Calculated properties

formula, space group, case, functional, remark, result
Ga3BP4, "R3m, No. 160", -, r²SCAN, without LO-TO splitting, highest zone-center phonon 724 cm-1
CaMg3Ta2N6, "P1, No. 1", at the lattice parameters of CaMg3As2N6, GGA-PBEsol, -, calculated smallest direct gap 3.033 eV
hafnium germanate, "I41/a, No. 88", "uniaxial [100] strain of +2.4%, laterally clamped", GGA-PBEsol, without LO-TO splitting, highest zone-center phonon 745 cm-1
In2Al, "P4/mmm, No. 123", -, MACE-MPA-0 (machine-learned potential), -, volume 24.8 Å³/atom
TaSe2F, "Imma, No. 74", -, GGA-PBEsol, -, density of states within about 0.2 eV of the Fermi level 0.207 states/eV per atom; shear modulus (Hill average) 35.42 GPa; Young's modulus (Hill average) 92.91 GPa; Poisson's ratio (Hill average) 0.311; longitudinal speed of sound in a polycrystal 4.698 km/s; transverse speed of sound in a polycrystal 2.458 km/s
SbTe2, "C2/m, No. 12", -, HSE12s, -, calculated band gap 0.00 eV
Ga5Al2SbAs6, R3m, -, GGA-PBEsol, without LO-TO splitting, highest zone-center phonon 368 cm-1
MgCd2Te3, P3m1, -, GGA-PBEsol, -, lowest optical phonon at the zone centre (negative if imaginary) 26.58 cm⁻¹; mean lattice thermal conductivity at 300 K 4.796 W/(m K); lattice thermal conductivity across the c axis at 300 K 5.096 W/(m K); lattice thermal conductivity along the c axis at 300 K 4.197 W/(m K); mean lattice thermal conductivity at 300 K with a single isotope of each element 4.883 W/(m K)